aluminum nitride (AlN), Hf–Zn defect pair (Hf_Al–Zn_Al), charge +1, spin 1/2, about Cs symmetry, nucleus: Zn with 4 N at 1.96 to 2.19 Å, part of the defect, 2.19 Å from the atom with the most spin
functional: r2SCAN on HSE06 geometries
⁶⁷Zn quadrupolar coupling constant C_Q: 46.9 MHz
∫(ρ↑ − ρ↓) dV over the atom's Voronoi cell: 0.057 electrons

IGZO (InGaZnO4) (#10), Hf–Li defect pair (Hf_In–Li_Zn), Ga and Zn ordered in rows, charge +1, spin 1/2, on the In site with 6 O at a mean 2.19 Å, about C1 symmetry, nucleus: Zn with 4 O at 1.93 to 1.98 Å, 2.52 Å from the atom with the most spin
functional: DD-PBE0 on HSE06 geometries
⁶⁷Zn quadrupolar coupling constant C_Q: -6.79 MHz
∫(ρ↑ − ρ↓) dV over the atom's Voronoi cell: 0.008 electrons

rutile tin dioxide (#136), Sb–Zn defect pair (Sb_Sn–Zn_Sn), charge +1, spin 1, about C1 symmetry, nucleus: Zn with 5 O at 1.95 to 2.22 Å, part of the defect, 2.29 Å from the atom with the most spin
functional: HSE06
⁶⁷Zn quadrupolar coupling constant C_Q: 17.8 MHz
asymmetry parameter η: 0.07
∫(ρ↑ − ρ↓) dV over the atom's Voronoi cell: -0.003 electrons
N_s↑ − N_s↓ in the atom's PAW sphere: -0.003 electrons
site-projected net spin of p character (PAW sphere): -0.005 electrons
d contribution to the site's PAW-sphere spin magnetisation: 0.005 electrons

wurtzite ZnO (P63mc), Ag on Zn's site next to a vacancy of Zn, charge 0, spin 1/2, about Cs symmetry, nucleus: Zn with 4 O at 1.96 to 1.98 Å, 4.39 Å from the atom with the most spin, mean of 2 alike
functional: PBEsol on HSE06 geometries
remark: not a gapped ground state in this method; the sign means little, as η is near 1
⁶⁷Zn quadrupolar coupling constant C_Q: -2.27 MHz

bixbyite indium oxide, N–Zn defect pair (N_O–Zn_In), charge +1, spin 1/2, on the In site with 6 O at a mean 2.19 Å, about C1 symmetry, nucleus: Zn with 5 O at 2.02 to 2.15 Å, part of the defect, 2.34 Å from the atom with the most spin
functional: DD-PBE0 on HSE06 geometries
⁶⁷Zn quadrupolar coupling constant C_Q: 24.3 MHz
∫(ρ↑ − ρ↓) dV over the atom's Voronoi cell: 0.013 electrons

silicon (Si), Pt–Zn defect pair (Pt_Si–Zn_Si), charge -1, spin 1/2, about Cs symmetry, nucleus: Zn with 3 Si at 2.35 to 2.37 Å and 1 Pt at 2.54 Å, part of the defect, 2.54 Å from the atom with the most spin
functional: DD-PBE0 on HSE06 geometries
remark: sensitive to the k-mesh
⁶⁷Zn quadrupolar coupling constant C_Q: 37.1 MHz
∫(ρ↑ − ρ↓) dV over the atom's Voronoi cell: 0.024 electrons

A-type lanthanum oxide, Zn substitutional on La, charge +2, spin 3/2, about C3v symmetry, nucleus: Zn with 4 O at 2.00 to 2.06 Å, part of the defect, 3.36 Å from the atom with the most spin
functional: DD-PBE0 on HSE06 geometries
remark: a lower, rearranged state exists; the ground state is unsure
⁶⁷Zn quadrupolar coupling constant C_Q: 19.9 MHz
∫(ρ↑ − ρ↓) dV over the atom's Voronoi cell: -0.008 electrons

monoclinic gallium oxide, S–Zn defect pair (S_O–Zn_Ga), charge 0, spin 1/2, on the Ga site with 4 O at a mean 1.84 Å and the O site with 3 Ga at a mean 1.91 Å, about Cs symmetry, nucleus: Zn with 3 O at 1.87 to 1.89 Å and 1 S at 2.31 Å, part of the defect, 2.31 Å from the atom with the most spin
functional: PBEsol on HSE06 geometries
remark: this charge is never the stable one
⁶⁷Zn quadrupolar coupling constant C_Q: 41.8 MHz
∫(ρ↑ − ρ↓) dV over the atom's Voronoi cell: 0.031 electrons

cubic yttrium oxide, Zn substitutional on Y, charge +2, spin 3/2, on the Y site with 6 O at a mean 2.28 Å, about C3 symmetry, nucleus: Zn with 3 O at 1.94 Å, part of the defect, 2.91 Å from the atom with the most spin
functional: PBEsol on HSE06 geometries
remark: a lower, rearranged state exists; the ground state is unsure
⁶⁷Zn quadrupolar coupling constant C_Q: 56.9 MHz
∫(ρ↑ − ρ↓) dV over the atom's Voronoi cell: 0.000 electrons

gallium arsenide (GaAs), Zn–vacancy defect pair (Zn_Ga–V_As), charge -1, spin 1/2, about Cs symmetry, nucleus: Zn with 3 As at 2.39 to 2.40 Å, part of the defect, 4.12 Å from the atom with the most spin
functional: HSE06
remark: this charge is never the stable one
⁶⁷Zn quadrupolar coupling constant C_Q: 53.4 MHz
asymmetry parameter η: 0.03
∫(ρ↑ − ρ↓) dV over the atom's Voronoi cell: 0.005 electrons
d contribution to the site's PAW-sphere spin magnetisation: 0.001 electrons